Simulation summary

reaction Ru(cyclo[C(CHCH3)CHCHCHCH])(EtCp)* → Ru(EtCp)* + cyclo[C(CHCH3)CHCHCHCH]* on Ru(0001)
functional: harmonic transition-state theory on r²SCAN+rVV10//rev-vdW-DF2
remark: the same calculation in rev-vdW-DF2 missed its lab check on barriers; an adsorbate's ring lies on the surface, and has nearly left its metal
decadic logarithm of the forward rate coefficient in s⁻¹ at 200 °C: 11.8
decadic logarithm of the forward rate coefficient in s⁻¹ at 300 °C: 12.1
decadic logarithm of the forward rate coefficient in s⁻¹ at 400 °C: 12.3

H abstraction from adsorbed Mo((CH<sub>3</sub>)<sub>3</sub>CN)2(N(CH<sub>3</sub>)<sub>2</sub>)2, giving Mo((CH<sub>3</sub>)<sub>3</sub>CN)2(CH<sub>3</sub>NCH<sub>2</sub>)(N(CH<sub>3</sub>)<sub>2</sub>)* and H*, on Mo(110) at a CH<sub>3</sub> precoverage of 5.7 nm⁻², periodic surface cell of 1.75 square nanometres
functional: harmonic transition-state theory on optB88-vdW//rev-vdW-DF2
remark: the same calculation in rev-vdW-DF2 missed its lab check on clean surfaces' barriers; getting through the layer probably has a higher barrier; may be too fast, as any rise to the separated fragments isn't counted
decadic logarithm of the forward rate coefficient in s⁻¹ at 200 °C: -4.1
decadic logarithm of the forward rate coefficient in s⁻¹ at 300 °C: -2.4
decadic logarithm of the forward rate coefficient in s⁻¹ at 400 °C: -1.2
log10 of the unblocked reaction probability per gas-surface encounter at 300 °C (no blocking by the layer): -12.0

SiHOC(CH<sub>3</sub>)(CHC(CH<sub>3</sub>)(O))* → SiH* + acac* on Ir(100), acac: acetylacetonate
functional: harmonic transition-state theory on optB88-vdW//rev-vdW-DF2
remark: the same calculation in rev-vdW-DF2 missed its lab check on barriers
decadic logarithm of the forward rate coefficient in s⁻¹ at 200 °C: 9.5
decadic logarithm of the forward rate coefficient in s⁻¹ at 300 °C: 10.1
decadic logarithm of the forward rate coefficient in s⁻¹ at 400 °C: 10.5
log10 of the reverse rate coefficient in s⁻¹ per surface site at 300 °C, for unit coverages of the reacting species: 6.0

*Rh(CH<sub>2</sub>CHCH<sub>2</sub>) + *O → *Rh(CH<sub>2</sub>CHCH) + *OH on Rh(100)
functional: harmonic transition-state theory on RPBE//rev-vdW-DF2
log₁₀(k<sub>1</sub>/s⁻¹), forward step, per site with θ = 1 for each adsorbed reactant, T = 200 °C: 3.9
log₁₀(k<sub>1</sub>/s⁻¹), forward step, per site with θ = 1 for each adsorbed reactant, T = 300 °C: 5.3
log₁₀(k<sub>1</sub>/s⁻¹), forward step, per site with θ = 1 for each adsorbed reactant, T = 400 °C: 6.4
log10 of the reverse rate coefficient in s⁻¹ per surface site at 300 °C, for unit coverages of the reacting species: 3.9

reaction cyclo[C(CH2CH3)(Si)CHCHCHCH]* → (EtCp)* + Si* on Co/Si-terminated CoSi2(110)
functional: harmonic transition-state theory on r²SCAN+rVV10//rev-vdW-DF2
remark: the same calculation in rev-vdW-DF2 missed its lab check on barriers
decadic logarithm of the forward rate coefficient in s⁻¹ at 200 °C: 4.8
decadic logarithm of the forward rate coefficient in s⁻¹ at 300 °C: 6.2
decadic logarithm of the forward rate coefficient in s⁻¹ at 400 °C: 7.2
log10 of the reverse rate coefficient in s⁻¹ per surface site at 300 °C, for unit coverages of the reacting species: 5.3

surface reaction RuCl4(ads) + AlH3(ads) → AlH3Cl(ads) + RuCl3(ads) on Al/Ru-terminated RuAl(110)
functional: harmonic transition-state theory on rev-vdW-DF2
remark: this method missed its lab check on barriers; only an estimate, as no saddle converged; further bonds break past the saddle
log₁₀(k<sub>1</sub>/s⁻¹), forward step, per site with θ = 1 for each adsorbed reactant, T = 200 °C: 2.5
log₁₀(k<sub>1</sub>/s⁻¹), forward step, per site with θ = 1 for each adsorbed reactant, T = 300 °C: 4.3
log₁₀(k<sub>1</sub>/s⁻¹), forward step, per site with θ = 1 for each adsorbed reactant, T = 400 °C: 5.6
log10 of the reverse rate coefficient in s⁻¹ per surface site at 300 °C, for unit coverages of the reacting species: 9.4

reaction Cu(C2H4)* → Cu* + C2H4* on Al/Cu-terminated θ-CuAl2(101)
functional: harmonic transition-state theory on RPBE//rev-vdW-DF2
decadic logarithm of the forward rate coefficient in s⁻¹ at 200 °C: 6.0
decadic logarithm of the forward rate coefficient in s⁻¹ at 300 °C: 7.0
decadic logarithm of the forward rate coefficient in s⁻¹ at 400 °C: 7.7
log10 of the reverse rate coefficient in s⁻¹ per surface site at 300 °C, for unit coverages of the reacting species: 9.0